First-principles data

ordered AlW0.5Mo0.5 (Fm-3m) | optB86b-vdW | electronic density of states near the Fermi level (within about 0.2 eV): 1.224 states/eV per atom | Fermi velocity averaged over the Fermi surface: 4.398 10⁵ m/s
Co3Ni (Pm-3m) | HSEsol | mean atomic volume: 10.6 Å^3/atom
ordered Cs0.75K0.25HO (P1) | GW (G0W0 from r²SCAN) | calculated band gap Eg: 6.10 eV
Mg3BeP2N6 (P1) | DFT-r2SCAN | K0: 179 GPa
PdCu7 (Fm-3m) | GFN1-xTB (tight binding) | lowest Γ-point phonon frequency excluding acoustic modes (imaginary reported as negative): 70.79 cm^-1
SrBiAsO6 (P312), biaxially strained by +2.4% in the (0001) plane | DSH | calculated min. direct gap: 4.355 eV
Sr2MnSnO6 (I4/m), biaxially strained by +2.4% in the (001) plane, cell otherwise fixed | WC | maximum atom-resolved spin moment: 2.664 Bohr magnetons
CoBiS (Pmn21) | r²SCAN+SOC | mean atomic volume: 18.3 Å^3/atom
VSn3 (I4/mmm) | DFT-HSE06 | lowest Γ-point phonon frequency excluding acoustic modes (imaginary reported as negative): 72.48 cm^-1
CaAu2GaGe (I4mm) | PET-OMat-S (machine-learned potential) | ΔEf: -0.50 eV atom⁻¹
Ta3Nb2 (I4/mmm) | PET-OMat-S (machine-learned potential) | K0: 179 GPa
LaLuY2O6 (Pm), +0.5% [100] uniaxial strain | r²SCAN+rVV10+SOC | strain energy per atom: 0.135 meV per atom | uniaxial stress σ (positive in tension): 0.623 GPa
Ca2AgAuCu2Si4 (C222) | DFT-PBEsol | ΔEf: -0.44 eV atom⁻¹
B2 PdCu (Pm-3m), -1% biaxial strain in the (111) plane | DFT (LDA) (remark: without LO-TO splitting) | highest phonon wavenumber at q = 0 (without LO–TO splitting): 242 cm^-1
Rb2KPdF6 (I4/m) | DFT-PBEsol | electronic density of states near the Fermi level (within about 0.4 eV): 0.303 states/eV per atom | G_Hill: 11.78 GPa | isotropic Young's modulus in the Voigt–Reuss–Hill (VRH) scheme: 31.87 GPa | stiffness matrix element C11: 48.90 GPa | stiffness matrix element C12: 30.38 GPa | stiffness matrix element C13: 23.03 GPa
ordered Mg0.5Hg0.5PbTe2 (Pm) | BLYP (remark: doubtful) | effective mass of electrons: 0.17 m₀
TaNb2Mn3 (P4/mmm) | DFT-r2SCAN | a-axis lattice constant: 3.049 Å | lattice constant c: 9.145 Å | density ρ: 10.38 g/cm^3 | average distance from each atom to its closest neighbor: 2.640 Å
MgAgAl4 (C2/m), biaxially strained by +2.4% in the (001) plane | EAM (force field) (remark: without LO-TO splitting) | highest phonon wavenumber at q = 0 (without LO–TO splitting): 323 cm^-1
Bi2O2Te (bismuth oxytelluride) (I4/mmm), +3% [001] uniaxial strain | PET-MAD-S 1.6 (machine-learned potential) | mean atomic volume: 20.7 Å^3/atom
NbNi2Al (P4/mmm), in the unit cell of NbPd2Al | DFT-HSE06 | electronic density of states near the Fermi level (within about 0.2 eV): 0.603 states/eV per atom | Fermi velocity averaged over the Fermi surface: 4.739 10⁵ m/s
SrAgI6 (P-1) | rev-vdW-DF2 | electronic density of states near the Fermi level (within about 0.4 eV): 0.376 states/eV per atom
Ti2Ni3 (C2/m), in the unit cell of Ti2Au3 | DFT-r2SCAN | average distance from each atom to its closest neighbor: 2.469 Å | average nearest-neighbor distance at the 12-coordinate Ni site: 2.949 Å
CoCuGa2 (I-4m2) | DFT-HSE06 | calculated band gap Eg: 0.00 eV
HfZrPtS6 (P3m1), +2.25% biaxial strain in the (0001) plane | PET-OMAD-S+D3(BJ) (machine-learned potential) | mean atomic volume: 19.5 Å^3/atom